Calculations on an ordered monolayer of the carboxylic acid C13H10O2 (R-COOH → RCOO* + ½ H2, R = biphenyl-4-yl) on bare (111)-oriented gold surface (2-molecule cell, 3.92 molecules/nm²) with rev-vdW-DF2 (remark: not checked against measurements; without the herringbone reconstruction) yield a ΔE$_{rxn}$ per molecule (vs uncoated surface + gas, negative if favourable) of -0.30 eV, an energy change per unit area on reaction of the gas with the uncoated surface (negative if energy is released) of -1.2 eV/nm² and a φ (uncoated substrate) of 5.50 eV. Calculations on the reaction H2(g) + Cl* → H* + HCl(g) (exchange with a surface group; the molecule's H atom bonds to the surface group's Cl atom, and the rest of the molecule stays on the surface) at a surface Al atom on otherwise clean AlN(11-20) (a neighbouring N bears H, 1.07 nm² cell) with r²SCAN+rVV10 (remark: not checked against measurements; no saddle was found) yield a forward barrier from the adsorbed state of 2.23 eV. Calculations on a boron-on-gallium substitution (B$_{\mathrm{Ga}}$) in rhombohedral IGZO [R3m] (ordered supercell, defect charge +2, B displaced from the lattice site after relaxation, defect density 1e20 cm^-3, excluding scattering by free carriers) with r²SCAN + T-matrix and Boltzmann transport (remark: this method missed its lab check on dopants that give free carriers; the defect's scattering is probably a little low; the real, disordered material conducts heat much less well) yield a κ$_L$ ∥ c at 300 K of 13.2 W/mK. Calculations on a complex of a magnesium-on-silicon substitution and a carbon interstitial (Mg$_{\mathrm{Si}}$–C$_{\mathrm{i}}$) in 4H-carborundum (polytype 4H, defect charge -2, positions: Si (4-fold C coordination, 1.88-1.89 Å) and C (4-fold Si coordination, 1.88-1.90 Å)) with r2SCAN (remark: such values missed their lab check) yield a C 1s E$_B$(defective) − E$_B$(pristine) in the initial-state picture for an atom 1.1 Å from the defect centre of -1.13 eV, a C 1s E$_B$(defective) − E$_B$(pristine) in the initial-state picture for an atom 1.4 Å from the defect centre of -1.09 eV, a C 1s E$_B$(defective) − E$_B$(pristine) in the initial-state picture for an atom 2.3 Å from the defect centre of -1.82 eV, a C 1s E$_B$(defective) − E$_B$(pristine) in the initial-state picture for an atom 2.6 Å from the defect centre of -1.74 eV, a C 1s E$_B$(defective) − E$_B$(pristine) in the initial-state picture for an atom 2.7 Å from the defect centre of -1.86 eV and a C 1s E$_B$(defective) − E$_B$(pristine) in the initial-state picture for an atom 3.1 Å from the defect centre of -0.96 eV.